First-principles data

At the r2SCAN+rVV10 level, Ir_1 on monolayer MoTe2 shows a distance to the closest Te atom at the transition state for the easiest surface hop of 2.46 angstrom, a perpendicular height at the transition state for the most favourable hop, referenced to the clean surface's highest atom of 1.32 angstrom, a Bader partial charge at the lowest-barrier hop's transition state of -0.37 e and a magnitude of the Hirshfeld atomic spin population N↑ − N↓ of the adatom at the easiest hop's saddle point of 0.70 μB.